Simulation summary

Crystal, Space group, Theory, Calculated band gap [eV]
WInO4, P-1, r2SCAN, 1.4